Ca4AuBi (space group #11); r²SCAN; n(Au 5d) per atom summed over filled states 9.8; Au 5d-band center vs. EF (occupied states) -4.81 eV; n(Bi 6s) per atom summed over filled states 1.9; Bi 6s-band center vs. EF (occupied states) -11.10 eV; n(Bi 6p) per atom summed over filled states 4.9; Bi 6p-band center vs. EF (occupied states) -2.64 eV
Hf2IrGa (space group #11); r²SCAN; n(Hf 5d) per atom summed over filled states 2.9; Hf 5d-band center vs. EF (occupied states) -2.68 eV; n(Ir 5d) per atom summed over filled states 7.8; Ir 5d-band center vs. EF (occupied states) -3.50 eV; n(Ga 4s) per atom summed over filled states 1.2; Ga 4s-band center vs. EF (occupied states) -6.95 eV
Cs2Sn(NH2)6 (space group P-3); r2SCAN+rVV10; n(Cs 5p) per atom summed over filled states 5.9; normalized first moment of the occupied Cs 5p projected density of states about the VBM -7.41 eV; n(Sn 5s) per atom summed over filled states 0.9; normalized first moment of the occupied Sn 5s projected density of states about the VBM -7.30 eV; n(Sn 5p) per atom summed over filled states 1.3; normalized first moment of the occupied Sn 5p projected density of states about the VBM -3.53 eV
BiAs3S6 (space group P21/m); r2SCAN+rVV10; n(Bi 6s) per atom summed over filled states 1.9; normalized first moment of the occupied Bi 6s projected density of states about the VBM -10.29 eV; n(Bi 6p) per atom summed over filled states 2.2; n(As 4s) per atom summed over filled states 1.9; normalized first moment of the occupied As 4s projected density of states about the VBM -10.13 eV; n(As 4p) per atom summed over filled states 2.6
Sc2Ni3Ge (space group #194); r²SCAN; n(Ge 4p) per atom summed over filled states 3.4; Ge 4p-band center vs. EF (occupied states) -3.84 eV
C6H8Cl2O4Pb2 (space group P21/c); r2SCAN+rVV10; n(Pb 6s) per atom summed over filled states 2.0; normalized first moment of the occupied Pb 6s projected density of states about the VBM -5.44 eV; n(Pb 6p) per atom summed over filled states 0.9; normalized first moment of the occupied Pb 6p projected density of states about the VBM -2.96 eV; n(H 1s) per atom summed over filled states 0.7; normalized first moment of the occupied H 1s projected density of states about the VBM -4.72 eV
BaCaSe2 (space group #194); r2SCAN+rVV10; n(Ba 5p) per atom summed over filled states 6.0; normalized first moment of the occupied Ba 5p projected density of states about the VBM -12.44 eV; n(Se 4p) per atom summed over filled states 5.4; normalized first moment of the occupied Se 4p projected density of states about the VBM -1.42 eV
La4Zn2O (space group #139); r²SCAN; n(O 2p) per atom summed over filled states 4.7; O 2p-band center vs. EF (occupied states) -5.22 eV
CdWSbO6 (space group P42nm); r2SCAN+U; n(Cd 4d) per atom summed over filled states 9.9; normalized first moment of the occupied Cd 4d projected density of states about the VBM -7.01 eV; n(W 5d) per atom summed over filled states 3.2; normalized first moment of the occupied W 5d projected density of states about the VBM -4.53 eV; n(Sb 5s) per atom summed over filled states 0.7; normalized first moment of the occupied Sb 5s projected density of states about the VBM -9.33 eV
Rb4GeSiTe6 (space group P1); r2SCAN+rVV10; n(Te 5s) per atom summed over filled states 1.8; normalized first moment of the occupied Te 5s projected density of states about the VBM -10.02 eV; n(Te 5p) per atom summed over filled states 4.7; normalized first moment of the occupied Te 5p projected density of states about the VBM -1.35 eV
K3CmBr6 (space group P21/c); r2SCAN+rVV10; n(K 3p) per atom summed over filled states 6.0; normalized first moment of the occupied K 3p projected density of states about the VBM -11.92 eV; per-atom curium 6d orbital population (occupied states) 1.8; per-atom curium 5f orbital population (occupied states) 7.1; centroid of the occupied Cm 5f PDOS (VBM set to zero) -1.68 eV; n(Br 4p) per atom summed over filled states 5.6
Mn2NiPtSb2 (space group #160); r²SCAN; n(Mn 3d) per atom summed over filled states 5.5; Mn 3d-band center vs. EF (occupied states) -3.08 eV; n(Ni 3d) per atom summed over filled states 9.0; Ni 3d-band center vs. EF (occupied states) -2.14 eV; n(Pt 5d) per atom summed over filled states 9.1; Pt 5d-band center vs. EF (occupied states) -4.05 eV
TmAgGe (space group P-62m); r²SCAN; n(Tm 5d) per atom summed over filled states 2.1; Tm 5d-band center vs. EF (occupied states) -2.87 eV; n(Ag 4d) per atom summed over filled states 9.7; Ag 4d-band center vs. EF (occupied states) -5.51 eV; n(Ge 4s) per atom summed over filled states 1.4; Ge 4s-band center vs. EF (occupied states) -9.07 eV
ErAu3 (space group #59); r²SCAN; n(Er 5d) per atom summed over filled states 2.3; Er 5d-band center vs. EF (occupied states) -3.31 eV; n(Au 5d) per atom summed over filled states 9.6; Au 5d-band center vs. EF (occupied states) -4.70 eV
Ti4BC2 (space group #63); r²SCAN; n(Ti 3d) per atom summed over filled states 2.8; Ti 3d-band center vs. EF (occupied states) -2.31 eV; n(B 2p) per atom summed over filled states 2.7; B 2p-band center vs. EF (occupied states) -2.14 eV; n(C 2p) per atom summed over filled states 3.4; C 2p-band center vs. EF (occupied states) -3.29 eV
Hf2TiPd4P4 (space group #6); r²SCAN; n(Hf 5d) per atom summed over filled states 3.1; Hf 5d-band center vs. EF (occupied states) -3.50 eV; n(Ti 3d) per atom summed over filled states 2.9; Ti 3d-band center vs. EF (occupied states) -2.41 eV; n(Pd 4d) per atom summed over filled states 9.2; Pd 4d-band center vs. EF (occupied states) -4.08 eV
Pd8GeSb2 (space group #71); r²SCAN; n(Sb 5s) per atom summed over filled states 1.5; Sb 5s-band center vs. EF (occupied states) -10.54 eV; n(Sb 5p) per atom summed over filled states 3.2; Sb 5p-band center vs. EF (occupied states) -4.66 eV
CsKCN2 (space group #8); r²SCAN; n(Cs 5p) per atom summed over filled states 5.9; normalized first moment of the occupied Cs 5p projected density of states about the VBM -8.17 eV; n(K 3p) per atom summed over filled states 6.0; normalized first moment of the occupied K 3p projected density of states about the VBM -13.92 eV; n(C 2p) per atom summed over filled states 2.0; normalized first moment of the occupied C 2p projected density of states about the VBM -4.26 eV
CrCoNiGa (space group #216); r²SCAN; n(Cr 3d) per atom summed over filled states 5.1; Cr 3d-band center vs. EF (occupied states) -1.83 eV; n(Co 3d) per atom summed over filled states 7.9; Co 3d-band center vs. EF (occupied states) -2.05 eV; n(Ni 3d) per atom summed over filled states 8.8; Ni 3d-band center vs. EF (occupied states) -2.40 eV
Sc(OH)3 (space group #148); r²SCAN; n(Sc 3d) per atom summed over filled states 1.1; normalized first moment of the occupied Sc 3d projected density of states about the VBM -2.22 eV; n(O 2p) per atom summed over filled states 5.0; normalized first moment of the occupied O 2p projected density of states about the VBM -2.04 eV; n(H 1s) per atom summed over filled states 0.3; normalized first moment of the occupied H 1s projected density of states about the VBM -4.74 eV
BaCaGaGe (space group #38); r²SCAN; n(Ba 5p) per atom summed over filled states 6.0; Ba 5p-band center vs. EF (occupied states) -13.73 eV; n(Ga 4s) per atom summed over filled states 1.4; Ga 4s-band center vs. EF (occupied states) -5.82 eV; n(Ga 4p) per atom summed over filled states 2.8; Ga 4p-band center vs. EF (occupied states) -1.72 eV
YMo6Te8 (space group #148); r2SCAN+rVV10; n(Y 4d) per atom summed over filled states 1.9; n(Mo 4d) per atom summed over filled states 5.3; Mo 4d-band center vs. EF (occupied states) -2.41 eV; n(Te 5s) per atom summed over filled states 1.7; Te 5s-band center vs. EF (occupied states) -11.66 eV; n(Te 5p) per atom summed over filled states 4.3
Sc4AuGa3 (space group #123); r²SCAN; n(Sc 3d) per atom summed over filled states 1.9; Sc 3d-band center vs. EF (occupied states) -2.21 eV; n(Au 5d) per atom summed over filled states 9.6; Au 5d-band center vs. EF (occupied states) -5.30 eV; n(Ga 4s) per atom summed over filled states 1.2; Ga 4s-band center vs. EF (occupied states) -6.82 eV
Na3Pr2TmSe6 (space group #12); r2SCAN+rVV10; n(Pr 5d) per atom summed over filled states 1.8; n(Tm 5d) per atom summed over filled states 1.8; n(Se 4p) per atom summed over filled states 4.9; normalized first moment of the occupied Se 4p projected density of states about the VBM -1.53 eV
MnPdAuAl (space group F-43m); r²SCAN; n(Al 3p) per atom summed over filled states 2.6; Al 3p-band center vs. EF (occupied states) -3.91 eV
Ti5NbRh4 (space group #123); r²SCAN; n(Ti 3d) per atom summed over filled states 2.8; Ti 3d-band center vs. EF (occupied states) -2.41 eV; n(Nb 4d) per atom summed over filled states 4.5; Nb 4d-band center vs. EF (occupied states) -1.73 eV; n(Rh 4d) per atom summed over filled states 8.3; Rh 4d-band center vs. EF (occupied states) -3.54 eV
SrAg2SnSe3S (space group #1); r2SCAN+rVV10; n(Ag 4d) per atom summed over filled states 9.8; normalized first moment of the occupied Ag 4d projected density of states about the VBM -4.52 eV; n(Sn 5s) per atom summed over filled states 1.2; normalized first moment of the occupied Sn 5s projected density of states about the VBM -9.59 eV; n(Sn 5p) per atom summed over filled states 2.1; n(Se 4p) per atom summed over filled states 4.8
C6H10Cl4N2Pt (space group #14); r2SCAN+rVV10; n(N 2p) per atom summed over filled states 3.7; normalized first moment of the occupied N 2p projected density of states about the VBM -4.94 eV; n(H 1s) per atom summed over filled states 0.7; normalized first moment of the occupied H 1s projected density of states about the VBM -4.67 eV; n(Pt 5d) per atom summed over filled states 7.9; normalized first moment of the occupied Pt 5d projected density of states about the VBM -3.83 eV
CaAg2Ge2 (space group #129); r²SCAN; n(Ag 4d) per atom summed over filled states 9.8; Ag 4d-band center vs. EF (occupied states) -5.28 eV; n(Ge 4s) per atom summed over filled states 1.7; Ge 4s-band center vs. EF (occupied states) -8.37 eV; n(Ge 4p) per atom summed over filled states 3.3; Ge 4p-band center vs. EF (occupied states) -2.72 eV
Mn6Ga2N (space group #123); r²SCAN; n(Mn 3d) per atom summed over filled states 5.5; Mn 3d-band center vs. EF (occupied states) -3.24 eV; n(Ga 4s) per atom summed over filled states 1.4; Ga 4s-band center vs. EF (occupied states) -7.02 eV; n(Ga 4p) per atom summed over filled states 2.9; Ga 4p-band center vs. EF (occupied states) -3.23 eV
Y2Cu3Ga (space group #44); r²SCAN; n(Ga 4p) per atom summed over filled states 2.7; Ga 4p-band center vs. EF (occupied states) -2.29 eV
BaSrAu4 (space group #71); r²SCAN; n(Ba 5p) per atom summed over filled states 6.0; Ba 5p-band center vs. EF (occupied states) -13.90 eV; n(Au 5d) per atom summed over filled states 9.8; Au 5d-band center vs. EF (occupied states) -4.44 eV